Computed values

According to r²SCAN+rVV10, orthorhombic K2HfAs2 (potassium hafnium arsenide) (space group Ibam, #72) has a theoretical density of 4.09 g/cm^3, an energy above the lowest-energy combination of other phases of 24 meV/atom and a cohesive energy of 3.75 eV/atom. At the r2SCAN meta-GGA level, hexagonal intermetallic ScPt2In (space group P63/mmc, #194) shows a theoretical density of 12.22 g/cm^3, an energy above the lowest-energy combination of other phases of 18 meV/atom, a cohesive energy of 5.44 eV/atom and a DOS at the Fermi level of 0.57 per eV per atom. At the DFT (PBE) level, orthorhombic LuCo2P (lutetium cobalt phosphide) (space group Cmcm, #63) shows a theoretical density of 9.45 g/cm^3, a cohesive energy of 5.24 eV/atom and a DOS at the Fermi level of 0.70 per eV per atom. Experiment gives Tl2SnTe5 (I4/mcm) a density of 7.4 g/cm³ (tetragonal, X-ray density, calculated from lattice parameters). At the r²SCAN+rVV10 level, tetragonal Tl2SnTe5 (thallium tin telluride) (space group I4/mcm, #140) shows a theoretical density of 7.24 g/cm^3, an energy above the lowest-energy combination of other phases of -1 meV/atom, a cohesive energy of 2.82 eV/atom and a DOS at the Fermi level of 0.02 per eV per atom. According to r2SCAN meta-GGA, CsRbNaAs7 (space group P1) has a theoretical density of 3.55 g/cm^3, an energy above the lowest-energy combination of other phases of 57 meV/atom and a cohesive energy of 2.65 eV/atom. At the r²SCAN+rVV10 level, rhombohedral Ga1 O6 Pb2 Sb1 (space group R3, #146) shows a theoretical density of 9.41 g/cm^3, an energy above the lowest-energy combination of other phases of 64 meV/atom and a cohesive energy of 4.53 eV/atom. According to DFT (PBE), tetragonal intermetallic Cr2CuAu (space group P4/mmm, #123) has a theoretical density of 10.56 g/cm^3, a cohesive energy of 3.60 eV/atom and a DOS at the Fermi level of 0.18 per eV per atom. At the r²SCAN+U level, tetragonal CaMnTc2O6 (calcium manganese technetium oxide) (space group P42/nmc, #137) shows a theoretical density of 5.72 g/cm^3 and an energy above the lowest-energy combination of other phases of -1 meV/atom.